Computed values

Calculations on Pb2CuAs3 (space group Cc, #9) with PET-MAD-S 1.6 (machine-learned potential) yield a formation energy of 0.1 eV/atom. Calculations on AuCo2Zr2 (space group Immm, #71) with PET-OMat-S (machine-learned potential) yield a bulk modulus of 148 GPa.